| formula | symmetry | method | maximum local magnetic moment [μB] | volume magnetization μ0M [T] | unsigned degree of spin polarisation at EF [%] | lowest energy among non-FM spin configurations, referenced to FM [meV per magnetic atom] |
|---|---|---|---|---|---|---|
| rhombohedral NiRh₄Ge₂ | No. 166 | DFT-r2SCAN | 0.98 | 0.20 | 11 | 17 |